Calculated properties

r2SCAN+rVV10 with HSE06 band edges gives TiAl (101) bonded to ZnO (112̄0) (wurtzite structure) a ΦBn of -0.13 eV.

r2SCAN with HSE06 band edges gives a ScPd₃/SiGe (100) stack (remark: this method failed its lab check) a ΦBn of 0.78 eV and a ΦBp of 0.26 eV.

r2SCAN with HSE06 band edges gives Nb3Ge on H-terminated diamond(111) (remark: this method failed its lab check) a ΦBn of 4.75 eV and a ΦBp of 0.54 eV.

r2SCAN with HSE06 band edges gives a Nb₃Ge/α-Ga₂O₃ (112̄0) stack (remark: this method failed its lab check) a ΦBn of 0.44 eV and a ΦBp of 4.18 eV.

r2SCAN+rVV10 with HSE06 band edges gives orthorhombic NiSb₂ (010)/cubic Pr₂O₃ (110) (remark: this method failed a lab check: a barrier's change between two metals on one substrate; 4f levels left out) a ΦBn of 2.79 eV and a ΦBp of 2.26 eV.

r2SCAN with HSE06 band edges gives a V₃Si/Si (110) stack, with As segregation (remark: this method failed its lab check) a ΦBn of 0.32 eV and a ΦBp of 0.80 eV.

r2SCAN with HSE06 band edges gives a Hf₅Si₃/Ga₂AsP (110) stack (remark: this method failed its lab check) a ΦBn of 0.73 eV and a ΦBp of 1.08 eV.

r2SCAN with hybrid band edges gives amorphous Al0.7Si0.3O0.37N0.86 on GaN (remark: a learned potential made the glass; this method failed a lab check: barrier for electrons) an Ec(Al₀.₇Si₀.₃O₀.₃₇N₀.₈₆) - Ec(GaN) of 1.612 eV.

r2SCAN with HSE06 band edges gives a MoSi₂/Si (100) stack, with Pd segregation (remark: this method failed its lab check) a ΦBn of 0.58 eV and a ΦBp of 0.54 eV.

r2SCAN+rVV10 with HSE06 band edges predicts that tetragonal CuAl₂ (110)/rhombohedral AlF₃ (0001) (remark: this method failed a lab check: a barrier's change between two metals on one substrate) has a ΦBn of 2.06 eV and a ΦBp of 8.68 eV.

r2SCAN with HSE06 band edges predicts that a Ca₂In/α-Ga₂O₃ (112̄0) stack (remark: this method failed its lab check) has a ΦBn of 0.75 eV and a ΦBp of 3.88 eV.

r2SCAN with HSE06 band edges predicts that a RhSi/GaP (100) stack (remark: this method failed a lab check: a barrier's change between two contacts on one III–V crystal; this method failed a lab check: a barrier's change between two nitrides or other such compounds on Si or Ge) has a ΦBn of 1.32 eV and a ΦBp of 0.92 eV.